DFT results

| compound | symmetry | case | functional | result |
|---|---|---|---|---|
| monoclinic hafnium zirconium vanadium selenide (HfZrV₂Se₈) | C2/m, No. 12 | 2D slab, 1 layer | r2SCAN+D3(BJ) | WF 5.80 eV |
| tetragonal intermetallic ScPt₉Sn₂ | P4/mmm, No. 123 | neutral vacancy on the Pt sublattice (site 4 of 4), 24-atom cell | r2SCAN | DOS near EF (about ±0.4 eV) 0.431 states/eV per atom |